tetragonal ordered Hf0.5Ti0.5O2 [I-4m2, no. 119] by LDA+U (remark: doubtful: it includes the strain energy of another functional's geometry) -> enthalpy of mixing ΔH_mix from the I41/amd end members TiO2 and HfO2 24.79 meV atom⁻¹
HfTi3O8 [C222] by LDA+U (remark: doubtful: it includes the strain energy of another functional's geometry) -> enthalpy of mixing ΔH_mix from the I41/amd end members TiO2 and HfO2 15.75 meV atom⁻¹
Hf3TiO8 [C222] by MACE-MPA-0 (machine-learned potential) -> enthalpy of mixing ΔH_mix from the I41/amd end members TiO2 and HfO2 8.649 meV atom⁻¹